Computed values

| Compound | Space group | System | lab value | Theory | Remark | Result |
|---|---|---|---|---|---|---|
| YInN2 | P4/mmm | substitutional Mg impurity at the In site (Mg_In), site fraction 1/8 | - | DFT-PBE | - | substitutional energy -1.0 eV |
| NiAg | P-6m2 | (11-20) surface, 9.6 Å film | - | DFT-PBE | - | calculated band gap 0.0 eV |
| diamond cubic Si | Fd-3m | (001) surface, 6.8 Å film, hydrogen-capped | bulk Si (diamond structure, Fd-3m): band gap = 1.1 eV (0 K) | DFT-HSE06 | - | calculated band gap 2.4 eV |
| Y4SbAsS3 | P-6m2 | - | - | SevenNet-l3i5 (machine-learned potential) | - | Hill-averaged shear modulus GH 18.41 GPa; Young's modulus (Voigt–Reuss–Hill average) 50.12 GPa; elastic constant C11 80.96 GPa; elastic constant C12 61.58 GPa; elastic constant C13 38.82 GPa; elastic constant C33 101.8 GPa |
| AuCu5(001) slab | P2/m | 6.4 Å thick | - | DFT-PBE | - | WF 4.8 eV |
| diamond-cubic Ge | Fd-3m | (111) surface, 16.6 Å film, hydrogen-capped | - | HSEsol | - | ionization potential (IP) 4.8 eV |
| L12 AuCu3 | - | neutral vacant Au site (Va_Au), 32-atom supercell | - | DFT-PBEsol | - | average DOS within approximately ±0.4 eV of the Fermi level 0.302 states/eV per atom |
| HfGe2N4 | R3m | neutral vacant Hf site (Va_Hf) (6-fold site), pure-element reservoirs, 28-atom supercell | - | SevenNet-0 (machine-learned potential) | - | energy of formation 11.3 eV |
| ScInAl2O6 | R3 | substitutional W impurity at the Sc site (W_Sc), site fraction 1/4 | - | DFT-PBE | - | total magnetic moment per cell 2.927 μ_B |
| cubic TiC | - | substitutional P impurity at the C site (P_C), site fraction 1/16 | - | DFT-PBEsol | - | average DOS within approximately ±0.4 eV of the Fermi level 0.188 states/eV per atom |
| CrFe2(10-10) slab | P-3m1 | 13.7 Å thick | - | DFT-r2SCAN | doubtful | WF 4.4 eV |
| CaSiGe | R3m | (11-20) surface, 11.7 Å film | - | DFT (LDA) | doubtful: it includes the strain energy of another functional's geometry | surface energy σ 1.0 J/m2 |